vanadium(IV) telluride (VTe2) (P-6m2, No. 187) / r2SCAN+rVV10, for the best-conducting or the mean polarisation / photon energy at which the imaginary part of the interband dielectric function reaches 1 (highest-conductivity polarization or polarization average) 0.37 eV
Ca2ScO3 (P-3m1) / r2SCAN, for the best-conducting or the mean polarisation / photon energy at which the imaginary part of the interband dielectric function reaches 1 (highest-conductivity polarization or polarization average) 0.93 eV / lowest plasmon energy (best-conducting or mean polarization) 2.46 eV
Si2TeSe (Pm, No. 6) / r2SCAN+rVV10, for the best-conducting or the mean polarisation / photon energy at which the imaginary part of the interband dielectric function reaches 1 (highest-conductivity polarization or polarization average) 0.47 eV
HfTi4Se10 (C2/m, No. 12) / r2SCAN+D4, for the best-conducting or the mean polarisation / photon energy at which the imaginary part of the interband dielectric function reaches 1 (highest-conductivity polarization or polarization average) 0.37 eV
Si2TeS (Pm, No. 6) / r2SCAN+rVV10, for the best-conducting or the mean polarisation / photon energy at which the imaginary part of the interband dielectric function reaches 1 (highest-conductivity polarization or polarization average) 0.45 eV
Heusler Cu2TiAl / r2SCAN, for the best-conducting or the mean polarisation / photon energy at which the imaginary part of the interband dielectric function reaches 1 (highest-conductivity polarization or polarization average) 0.33 eV